DFT results

With r²SCAN+rVV10, we obtain for BCl3 adsorbed on α-cristobalite SiO2(101) with 4.9 Si-H per nm² (coverage 0.61 per nm², intact) a substrate deformation energy E_def,sub of 0.00 eV, an adsorbate preparation energy of 0.00 eV, an interaction term of the adsorption energy, with adsorbate and surface in their deformed geometries of -0.31 eV, a nonlocal dispersion contribution to the adsorption energy of -0.21 eV, a zero-point energy change upon adsorption (ΔZPE) of 0.01 eV and a highest adsorbate harmonic frequency of 949 cm^-1.

Calculations on GaMe3 adsorbed on fluorinated monoclinic ZrO2(001), with 7.5 bridging F per nm² (non-dissociative adsorption, θ = 0.93 nm⁻²) with r²SCAN+rVV10 yield a substrate deformation energy E_def,sub of 0.37 eV, an adsorbate preparation energy of 0.63 eV, an interaction term of the adsorption energy, with adsorbate and surface in their deformed geometries of -2.06 eV and a nonlocal dispersion contribution to the adsorption energy of -0.41 eV.